First-principles data

| Formula | Symmetry | Functional | Result |
|---|---|---|---|
| C<sub>8</sub>H<sub>20</sub>I<sub>4</sub>N<sub>2</sub>O<sub>2</sub>Pb | C2/c | r²SCAN+rVV10 shifted to the HSE06 gap | n<sub>∞</sub> 2.01; electronic contribution to the dielectric constant 4.03; refractive index at 589 nm 2.18; Δn (long-wavelength limit) 0.124; birefringence value (Δn) at λ = 589 nm 0.270; photon energy at which the direct absorption coefficient reaches 1 μm⁻¹ 2.49 eV |
| Cs2PbTa2O7 | Imm2 | r²SCAN | E above hull 18 meV per atom; cohesive energy per atom 5.90 eV per atom; density ρ 7.95 g/cc; DFT+SOC formation energy -2.542 eV per atom |
| CsGdS<sub>2</sub> | R-3m | r²SCAN+rVV10 | conduction-band effective mass 0.53 m_0 |
| Pd<sub>2</sub>Au<sub>3</sub>Bi<sub>2</sub> | P-1 | r²SCAN | rigidity modulus 17.7 GPa; modulus of elasticity 49.9 GPa; Poisson's ratio 0.41; density ρ 14.2 g/cc; bulk modulus (K) 88.7 GPa; A<sub>U</sub> 2.4 |
| AgCd2GaSe4 | I-42m | r²SCAN+rVV10 | ab-plane effective electron mass 0.11 m_0; electron effective mass along the c axis 0.10 m_0 |
| CeCrOSe2 | C2/m | r²SCAN | average volume per atom 18.7 Å³ per atom |
| LaNi<sub>2</sub>Ga<sub>2</sub> | I4/mmm | r²SCAN | colour parameter L* 73; CIELAB a* 5; CIELAB b* -2; C* (CIELAB color) 5 |
| YbRh(CO<sub>3</sub>)<sub>2</sub> | P-1 | HSE | theoretical band-gap energy 0.00 eV |
| ZrNi<sub>5</sub>P<sub>2</sub> | Immm | r²SCAN | Zr 4d partial density of states at the Fermi level per eV per Zr atom 0.73; Ni 3d partial density of states at the Fermi level per eV per Ni atom 0.84; P 3p partial density of states at the Fermi level per eV per P atom 0.36 |
| Pd<sub>5</sub>CuZn<sub>6</sub> | Cmmm | r²SCAN | EFG V<sub>zz</sub> (Cu) 3.19 ×10²¹ V/m²; copper electric field gradient (EFG) asymmetry parameter 0.07; abs(C<sub>Q</sub>) for Cu 17.0 MHz; maximum copper nuclear quadrupole resonance (NQR) frequency 8.50 MHz |
| Hf2CoGa | P21/m | r²SCAN | shortest Co–Ga distance 2.58 Å; shortest Hf–Co distance 2.66 Å |
| Ba<sub>2</sub>AgZn<sub>7</sub> | P-4m2 | r²SCAN | closest Zn–Zn contact distance 2.61 Å; shortest Ag–Zn distance 2.63 Å; shortest Ba–Zn distance 3.50 Å |